Computed values

formula; symmetry; case; functional; result
monoclinic La3Pd8Cu; Cm; V_La[0] (next to 1 Cu, 3 La and 12 Pd), 36-atom simulation cell, with respect to the elemental phases; PBEsol; defect formation energy 2.85 eV
rhombohedral BaCaIrGa; R3m; -; r2SCAN; "lattice parameter a 4.331 Å; c-axis lattice parameter 24.11 Å; calculated density 5.588 g/cm³; avg. NN distance rNN 2.851 Å; smallest interatomic separation 2.501 Å"